Task: estimate the HSE06 result for KMgBe2F8 [P-1].
Answer: computed minimum direct energy gap 2.97 eV